According to SevenNet-0+D3(BJ) (machine-learned potential), TiHfLaKO6 in Pmm2, No. 25 (superlattice with a 2 + 2 repeat) has a volume of 13.0 Å³ per atom.
At the DFT-LDA level, a sheet of VTe2 (two layers, turned 180°, Te over Te) shows a density of states within about 0.2 eV of the Fermi level of 0.890 states/eV per atom, a spin polarisation near the Fermi level of -4.35 % and a largest spin moment on one atom of 0.130 μB.